Computed values

Calculations on an Ti atom inserted into amorphous SiO2 (total cell charge +1, mean over cells of the lowest-energy site) with r2SCAN (remark: this method missed its lab check; a learned potential made the glass) yield a distance between Ti and the closest atom of 1.80 Å.
Calculations on an extra Ti atom in amorphous Al3O3N (charge +4, mean over cells' lowest sites) with r2SCAN (remark: this method missed its lab check; a learned potential made the glass) yield a distance between Ti and the closest atom of 1.83 Å.